We ran DFT-LDA on the (001) surface of LiCoAs [P4/nmm] (18.2 Å film) and found that its work function is 3.0 eV.